First-principles data

compound & space group & method & remark & highest zone-center phonon frequency [cm⁻¹] \\
\hline
orthorhombic zirconium gold boride (Zr2AuB2) & Cmmm, orthorhombic & PET-MAD-S 1.6 (machine-learned potential) & without LO-TO splitting & 872 \\
rhombohedral Cd4ZnSTe4 & R3m, rhombohedral & Stillinger-Weber (force field) & without LO-TO splitting & 337 \\
tetragonal iridium zinc boride (Ir2Zn2B) & P4/mbm, tetragonal & PET-OMat-S (machine-learned potential) & without LO-TO splitting & 590 \\
orthorhombic lithium magnesium indium oxide (LiMgInO3) & Imm2, orthorhombic & DFT (PBEsol) & without LO-TO splitting & 572 \\
monoclinic In5GaTeSe5 & Cm, monoclinic & PET-MAD-S 1.6+D3(BJ) (machine-learned potential) & without LO-TO splitting & 254 \\
monoclinic yttrium palladium germanide (Y2PdGe) & P21/m, monoclinic & DFT (PBEsol) & without LO-TO splitting & 186 \\
La2PAs & P4/mmm & DFT (PBEsol) & without LO-TO splitting & 190 \\
orthorhombic HfSnS3Se & Imm2, orthorhombic & DFT (PBEsol) & without LO-TO splitting & 319 \\